Calculations on ordered Cd0.5Zn0.5SnAs2 [I-4] with r2SCAN+rVV10 yield a modulus of elasticity in shear of 30 GPa and a Young's modulus E of 77 GPa.
Calculations on Hf2Ta6C7 [P4332] with DFT-r2SCAN yield a modulus of elasticity in shear of 185 GPa and a Young's modulus E of 448 GPa.
Calculations on Ba2CeYTi2N6 [P-1] with DFT-r2SCAN yield a modulus of elasticity in shear of 46 GPa and a Young's modulus E of 118 GPa.
With DFT-r2SCAN, we obtain for MnGaN2 [I-42d] a modulus of elasticity in shear of 59 GPa and a Young's modulus E of 159 GPa.
Calculations on ordered K0.75Na0.25Ir2ZnGe2 [P4mm] with r2SCAN+rVV10 yield a modulus of elasticity in shear of 30 GPa and a Young's modulus E of 75 GPa.
With DFT-r2SCAN, we obtain for Zr4O4Se3S [R3] a modulus of elasticity in shear of 55 GPa and a Young's modulus E of 146 GPa.
With DFT-r2SCAN, we obtain for Y5Si4 [P21/c] a modulus of elasticity in shear of 44 GPa and a Young's modulus E of 111 GPa.
With r2SCAN+D4, we obtain for Pa3GeSe2 [Immm] a modulus of elasticity in shear of 37 GPa and a Young's modulus E of 101 GPa.
With DFT-r2SCAN, we obtain for TiWC2 [P4/mmm] a modulus of elasticity in shear of 228 GPa and a Young's modulus E of 557 GPa.
Calculations on Sr5Ta6O20 [P-1] with r2SCAN+rVV10 yield a modulus of elasticity in shear of 81 GPa and a Young's modulus E of 202 GPa.
Calculations on RuPdBe2 [Pmma] with DFT-PBEsol yield a modulus of elasticity in shear of 103 GPa and a Young's modulus E of 267 GPa.
With DFT-r2SCAN, we obtain for Sr3LuScO6 [C2] a modulus of elasticity in shear of 53 GPa and a Young's modulus E of 135 GPa.
Calculations on Sr5Pt2Ag2Sb4Cl2 [R-3m] with DFT-r2SCAN yield a modulus of elasticity in shear of 23 GPa and a Young's modulus E of 60 GPa.
Calculations on BaPtGe [P-6m2] with DFT-r2SCAN yield a modulus of elasticity in shear of 18.9 GPa and a Young's modulus E of 51.9 GPa.
With r2SCAN+rVV10, we obtain for B3AsP2 [Cc] a modulus of elasticity in shear of 161 GPa and a Young's modulus E of 363 GPa.
Calculations on LiNiF6 [R-3] with r2SCAN+U+rVV10 yield a modulus of elasticity in shear of 23 GPa and a Young's modulus E of 59 GPa.